r2SCAN run on trigonal La2Ag2SnSi (P3m1) finished: plasma frequency = 1.23 eV, rms Fermi velocity = 3.55 ×10⁵ m/s, resistivity times mean free path = 135 ×10⁻¹⁶ Ω m², lowest plasma frequency = 0.73 eV, highest plasma frequency = 1.42 eV, resistivity times mean free path along best axis = 107 ×10⁻¹⁶ Ω m²
r²SCAN+U run on monoclinic Ni3TeO8 (P2) finished: plasma frequency = 0.45 eV, rms Fermi velocity = 1.83 ×10⁵ m/s, resistivity times mean free path = 481 ×10⁻¹⁶ Ω m², lowest plasma frequency = 0.38 eV, highest plasma frequency = 0.50 eV, resistivity times mean free path along best axis = 402 ×10⁻¹⁶ Ω m²
r2SCAN run on Y5ScPd6 (Immm) finished: plasma frequency = 5.70 eV, rms Fermi velocity = 6.71 ×10⁵ m/s, resistivity times mean free path = 10.6 ×10⁻¹⁶ Ω m², lowest plasma frequency = 5.34 eV, highest plasma frequency = 5.96 eV, resistivity times mean free path along best axis = 9.69 ×10⁻¹⁶ Ω m²
r2SCAN run on tetragonal Co2NiRh5 (I4/mmm) finished: plasma frequency = 6.30 eV, rms Fermi velocity = 4.83 ×10⁵ m/s, resistivity times mean free path = 6.54 ×10⁻¹⁶ Ω m², lowest plasma frequency = 6.21 eV, highest plasma frequency = 6.48 eV, resistivity times mean free path along best axis = 6.07 ×10⁻¹⁶ Ω m²
r2SCAN run on monoclinic SrRhSi2 (P2_1/m) finished: plasma frequency = 3.14 eV, rms Fermi velocity = 4.58 ×10⁵ m/s, resistivity times mean free path = 25.5 ×10⁻¹⁶ Ω m², lowest plasma frequency = 1.93 eV, highest plasma frequency = 3.96 eV, resistivity times mean free path along best axis = 16.9 ×10⁻¹⁶ Ω m²
r2SCAN run on rhombohedral Ca3La (R-3m) finished: plasma frequency = 1.71 eV, rms Fermi velocity = 2.34 ×10⁵ m/s, resistivity times mean free path = 43.5 ×10⁻¹⁶ Ω m², lowest plasma frequency = 1.64 eV, highest plasma frequency = 1.75 eV, resistivity times mean free path along best axis = 42.8 ×10⁻¹⁶ Ω m²
r2SCAN run on orthorhombic ZrCo6Ge6 (Immm) finished: plasma frequency = 2.94 eV, rms Fermi velocity = 2.76 ×10⁵ m/s, resistivity times mean free path = 18.9 ×10⁻¹⁶ Ω m², lowest plasma frequency = 1.68 eV, highest plasma frequency = 4.37 eV, resistivity times mean free path along best axis = 9.67 ×10⁻¹⁶ Ω m²
r2SCAN run on SrRuAgP (P4/nmm) finished: plasma frequency = 3.69 eV, rms Fermi velocity = 4.76 ×10⁵ m/s, resistivity times mean free path = 20.1 ×10⁻¹⁶ Ω m², lowest plasma frequency = 2.38 eV, highest plasma frequency = 4.20 eV, resistivity times mean free path along best axis = 17.1 ×10⁻¹⁶ Ω m²